rhombohedral CdBe₄Au₃ [No. 146]; WC; N(E) within ~0.2 eV of EF 0.208 states/eV per atom
L10 PtZn [P4/mmm], -3.6% biaxial strain in the (001) plane, other dimensions held; PW91; N(E) within ~0.2 eV of EF 0.223 states/eV per atom; avg. Fermi velocity vF 11.72 10⁵ m/s
tetragonal AuGa₂ [No. 123]; WC; N(E) within ~0.2 eV of EF 0.343 states/eV per atom
monoclinic Ti₃VSi₄ [No. 6], pressure: 20 GPa; DFT-LDA; N(E) within ~0.2 eV of EF 0.477 states/eV per atom
orthorhombic OsPt₂ [No. 71]; GGA-PBE; N(E) within ~0.2 eV of EF 1.369 states/eV per atom; avg. Fermi velocity vF 3.444 10⁵ m/s; G_Hill 129.7 GPa; VRH Young's modulus 340.1 GPa; polycrystalline Poisson's ratio ν (Hill average) 0.311; polycrystalline longitudinal sound velocity 4.710 km s⁻¹
ZrCrN2 [P-6m2]; r2SCAN+rVV10; N(E) within ~0.2 eV of EF 0.342 states/eV per atom; spin polarisation in the vicinity of the Fermi level 43.72 %; max. atomic spin moment ms 2.842 Bohr magnetons
orthorhombic HfZrN [No. 65], ε_[010] = -1%, uniaxial; optB86b-vdW; N(E) within ~0.2 eV of EF 0.464 states/eV per atom
tetragonal PbMn₂GeO₆ [No. 99]; GGA-PBE (remark: doubtful); N(E) within ~0.2 eV of EF 0.107 states/eV per atom; spin polarisation in the vicinity of the Fermi level 93.24 %
trigonal VWSe₂Te₂ [No. 156]; optB86b-vdW; N(E) within ~0.2 eV of EF 0.301 states/eV per atom; spin polarisation in the vicinity of the Fermi level -33.13 %; max. atomic spin moment ms 0.764 Bohr magnetons
hexagonal ThIrZn [No. 189]; GGA-PBEsol; N(E) within ~0.2 eV of EF 0.658 states/eV per atom
rhombohedral CuInO₂ [No. 160], pressure: 1.5 GPa; r2SCAN meta-GGA; N(E) within ~0.2 eV of EF 0.363 states/eV per atom; avg. Fermi velocity vF 1.869 10⁵ m/s
trigonal WMoN₂ [No. 164], biaxial ε∥ = +0.5%, (0001) plane; GGA-PBEsol; N(E) within ~0.2 eV of EF 0.430 states/eV per atom; avg. Fermi velocity vF 7.433 10⁵ m/s; energy relative to the unstrained structure 1.074 meV atom⁻¹; direction-averaged in-plane stress σip (positive for tension) 3.429 GPa
tetragonal LiLaIn₆ [No. 123], ε_[110] = +2%, uniaxial; GGA-PBEsol; N(E) within ~0.2 eV of EF 0.487 states/eV per atom
Ti2MnIr [P4/mmm], on the lattice of Ti2MnCo; GGA-PBE; N(E) within ~0.2 eV of EF 0.210 states/eV per atom; avg. Fermi velocity vF 4.215 10⁵ m/s
orthorhombic PbBi₂RuO₆ [No. 25]; GGA-PBEsol; N(E) within ~0.2 eV of EF 0.228 states/eV per atom
tetragonal WGeSi [No. 107], (100) biaxial strain, ε∥ = +2.25%, ε⊥ = 0; GGA-PBE; N(E) within ~0.2 eV of EF 0.217 states/eV per atom; avg. Fermi velocity vF 4.562 10⁵ m/s
rhombohedral Li₂Ag₄ZnPb [No. 166], biaxial ε∥ = -3.6%, (0001) plane; rSCAN; N(E) within ~0.2 eV of EF 0.279 states/eV per atom
cubic PtFeNi₆ [No. 225], biaxial ε∥ = -0.75%, (001) plane; GGA-PBEsol; N(E) within ~0.2 eV of EF 1.140 states/eV per atom; spin polarisation in the vicinity of the Fermi level -67.89 %; max. atomic spin moment ms 2.960 Bohr magnetons; energy relative to the unstrained structure 1.243 meV atom⁻¹; direction-averaged in-plane stress σip (positive for tension) -2.312 GPa
trigonal B₂NP [No. 164]; GFN1-xTB (tight binding); N(E) within ~0.2 eV of EF 0.128 states/eV per atom
La2AlAs3 [P-6m2], on the lattice of Y2AlAs3; PBE+SOC; N(E) within ~0.2 eV of EF 0.596 states/eV per atom
orthorhombic HfZrTi₂N₄ [No. 65], (001) biaxial strain, ε∥ = +4.5%, ε⊥ = 0; GGA-PBEsol; N(E) within ~0.2 eV of EF 0.484 states/eV per atom
hexagonal Zr₃Ag₄Ge₂ [No. 189], biaxial ε∥ = -1%, (0001) plane; DFT-LDA; N(E) within ~0.2 eV of EF 0.387 states/eV per atom; energy relative to the unstrained structure 1.096 meV atom⁻¹; direction-averaged in-plane stress σip (positive for tension) -1.254 GPa
tetragonal LuPb₂AsSe₆ [No. 123]; revTPSS; N(E) within ~0.2 eV of EF 0.676 states/eV per atom
PdNi3Ge4 [Pm], -3% uniaxial strain along [100], other dimensions held; DFT-LDA; N(E) within ~0.2 eV of EF 0.322 states/eV per atom